Computed values

Calculations on Zn11SiSb10 (P1) (temperature: 300) with Boltzmann equation in r2SCAN yield a Tr(κL)/3 at 300 K from DFT (r2SCAN) and the Boltzmann transport equation of 1.69 W/mK, a lowest directional κL at 300 K (r2SCAN, phonon BTE) of 1.57 W/mK, a ratio of largest to smallest principal lattice thermal conductivity at 300 K from the phonon Boltzmann equation at the r²SCAN level of 1.17, an average phonon broadening relative to mode frequency at 300 K from the BTE with the r2SCAN functional of 4.96 % and a ratio of coherence conductivity κc to total lattice thermal conductivity κL at 300 K (BTE with the r2SCAN functional) of 11.80 %. With DFT-HSE06, we obtain for Lu3ScSi4O14 (P2) a net magnetic moment μ of 0.0 μB per atom. Calculations on WRh2 (Cmcm, no. 63) with DFT-r2SCAN yield a volumetric mass density of 15.11 g/cm3, an E_hull (compound itself excluded from the hull) of 49 meV atom⁻¹, a cohesive energy of 6.50 eV/atom and a DOS at EF of 0.76 per eV per atom. With DFT-r2SCAN, we obtain for BiCdTeI3 (P3m1) a net magnetic moment μ of 0.0 μB per atom. Calculations on Tl3TaS2 (P-6m2, no. 187) with r2SCAN+rVV10 yield a shear modulus G of 16 GPa and an E of 43 GPa. Calculations on GdAgTi2O6(010) (Pmn21, no. 31) with DFT-r2SCAN yield a specific surface energy of 1.0 J m-2. Calculations on Cs4Te2Se3S (P1, no. 1) with DD-RSH-CAM with spin-orbit coupling yield a theoretical difference between the lowest direct and fundamental band gaps (E_dir − Eg) in DD-RSH-CAM of 0.03 eV. Calculations on MnFe2TiO6 (Pna21, no. 33) with r2SCAN+U with independent particles and r2SCAN+U's gap, where absorption reaches 1 per μm yield an absorption onset (α = 1 μm⁻¹) of 2.02 eV. Calculations on Y2Sc2Te3Se2S2 (P-1) (temperature: 600, bands: hse06, carriers: holes, doping: 19) with strained cells' levels (r2SCAN, without spin-orbit coupling) yield a deformation potential E_def of the valence band of 6.6 eV. With r2SCAN with independent particles and HSE06's gap, where absorption reaches 1 per μm, we obtain for GaAsHI (P3m1, no. 156) an absorption onset (α = 1 μm⁻¹) of 1.10 eV. Calculations on the (110) surface of spinel ZnFe2O4 (Fd-3m) with r2SCAN+U yield a specific surface energy of 1.6 J m-2. Calculations on Y4Rh3 (R-3m) with DFT-r2SCAN yield a net magnetic moment μ of 0.0 μB per atom. Calculations on Pd7S8 (P-4, no. 81) with DFT-r2SCAN yield a bulk modulus K of 80 GPa. With G0W0 with spin-orbit coupling, we obtain for GaN (R3m) a theoretical Eg of 3.4 eV. Experiment gives GaN (hexagonal) a band gap of 3.51 eV (direct, extrapolated to 0 K). With r2SCAN, from the optical spectrum, we obtain for LaMgCo (Cmcm, no. 63) an intraband plasma frequency of 2.63 eV. With r2SCAN+rVV10, we obtain for Y3Pd7Au2 (P2/m, no. 10) a bulk modulus K of 146 GPa. With DFT-HSE06, we obtain for Cd2SeS (Pna21) a theoretical direct band gap of 1.89 eV. With r2SCAN+U, we obtain for KMoO2 (R-3m, no. 166) a volumetric mass density of 5.03 g/cm3 and an E_hull (compound itself excluded from the hull) of 5 meV atom⁻¹. With DFT-r2SCAN, we obtain for La3Ni2N3(110) (I4/mmm, no. 139) (nonmagnetic calculation) a specific surface energy of 0.9 J m-2. Calculations on G-type Nd2Si2O7 with DFT-r2SCAN yield a volumetric mass density of 4.98 g/cm3 and an E_hull (compound itself excluded from the hull) of 6 meV atom⁻¹. In experiments on it, the density is 5.04 g/cm³ (type G (pseudo-orthorhombic, P21/n), powder, X-ray density). Calculations on LiAg2SbSeS3 (P1, no. 1) with DFT-r2SCAN yield a volumetric mass density of 4.48 g/cm3, an E_hull (compound itself excluded from the hull) of 21 meV atom⁻¹ and a cohesive energy of 3.10 eV/atom. With DFT-r2SCAN, we obtain for InN(01-12) (R3m, no. 160) a specific surface energy of 1.8 J m-2. Calculations on CdIr2Se4 (Fd-3m, no. 227) with DD-r2SCANH with spin-orbit coupling yield an excess of the smallest direct bandgap over the fundamental bandgap at the DD-r2SCANH level of 0.03 eV. Calculations on UNi2Si2 (I4/mmm) with r2SCAN, from the optical spectrum yield an intraband plasma frequency of 3.34 eV.